Simulation summary

Calculations on AgCd₂CCl (#25) (Pmm2 order) with r2SCAN yield a lattice parameter a of 4.436 Å, a b-axis lattice constant of 4.559 Å, a lattice constant c of 4.558 Å, a theoretical density of 6.849 g/cm^3 and a mean nearest-neighbour distance of 2.435 Å.